DFT results

With GGA-PBEsol, we obtain for Sr6ZrO8 in Fm-3m a low-frequency dielectric constant of 14.8.